1. HfO2 (monoclinic, (001) orientation) on SiO2 (amorphous), added Hf atom (bonded to 6 O at 1.98 to 2.22 Å; 1.1 Å into the amorphous SiO2 from the interface) at interstitial Hf (charge 0; 1.1 Å into the amorphous SiO2 from the interface) in a stack: PBEsol ΔSCF on HSE06 geometries (remark: atoms' shifts narrowly missed their lab check; one small model of the interface; includes a wider rearrangement of the stack; atoms move off their sites; the frozen core made Hf's shifts 21% too large in test molecules; includes this model's interface dipole) E_B(Hf 4f) − mean E_B(Hf 4f, interior of defect-free monoclinic HfO2) 0.11 eV, Hf 4f core-level shift in the initial-state approximation, referenced to the average over interior sites of defect-free m-HfO2 -0.11 eV, final-state contribution to the Hf 4f core-level shift relative to the average line inside defect-free monoclinic HfO2 0.22 eV
2. buckhornite (AuBiPb2S3Te2), r²SCAN geometry, a < c < b setting: LAK + Boltzmann transport with a constant mean free path (remark: the same calculation in r2SCAN missed its lab check; without dispersion, so weakly bound layers or chains may lie too far apart; so anisotropic that a polycrystal's value can lie far from the mean; numerically unsure, as it hardly conducts in one direction) Hall carrier concentration n_H at 295 K (from the magnitude of the mean R_H) 1.47 ×10²² cm⁻³
3. gas-phase reaction [InH2(vinyl)]2 → 2 InH2(vinyl): ωB97M-V//PBE0-D3(BJ) (remark: not checked against measurements) heat of dissociation at 298 K 81.7 kJ mol⁻¹, free energy change ΔG for the reaction at 298 K, 1 bar 29 kJ mol⁻¹, free energy change ΔG for the reaction at 500 K, 1 bar -11 kJ mol⁻¹, free energy change ΔG for the reaction at 700 K, 1 bar -51 kJ mol⁻¹
4. O at an interstitial site in a-InGaZnO4, at a site where it rests at charge 0 as a peroxide ion, with O bonded to Zn at 1.97 Å, Zn at 2.02 Å, In at 2.52 Å, and O bonded to Ga at 1.92 Å, In at 2.23 Å, Fermi level at the conduction band minimum, against ½O2: r²SCAN (remark: a learned potential made the glass; not checked against measurements, and a related check on crystals missed; a single hole may be bound too weakly; one site in one model; a lower form of another sort isn't counted) energy of formation for charge state -1 0.39 eV